Cu₂ScGaO₄ (#164) was studied in PBEsol, where its ΔHf equals -1.9 eV atom⁻¹.